We ran DFT-PBEsol on a neutral gallium vacancy (site 4 of 5) in trigonal Ga₅InAs₂Sb₄ (P3m1) (36 atoms/cell) and found that its calculated gap between filled and empty levels is 0.000 eV.

When a neutral palladium vacancy in orthorhombic PdHfSi (Pnma) (24 atoms/cell) is calculated with DFT-HSE06, the calculated gap between filled and empty levels is 0.000 eV.

When P substituting for S (next to 2 Pt and 1 Sn) in Sn2PtS2Se4 (Cm) (1 in 6) is calculated with DFT (LDA), the calculated gap between filled and empty levels is 0.000 eV.

When Sb4Te5Se (P1) is calculated with DFT-PBEsol, the calculated gap between filled and empty levels is 0.098 eV.